DFT results

## ZnTlAlSe3Te (P1), -1.5% biaxial strain in the (001) plane
hybrid DFT (HSE06) results
volume: 27.6 Å³/atom